[HSE06 ΔSCF on r2SCAN geometries] β-Ga2O3 (C2/m), Sb on Ga's site, charge 0, on the Ga site with 6 O at 1.94 to 2.07 Å, atom: O with 3 Ga at 1.85 to 1.96 Å, 3.3 Å from the defect (remark: such values missed their lab check): ΔEB(O 1s) relative to the same site in the perfect lattice = 0.17 eV, ΔEB(O 1s) relative to the perfect-crystal O site average = 0.30 eV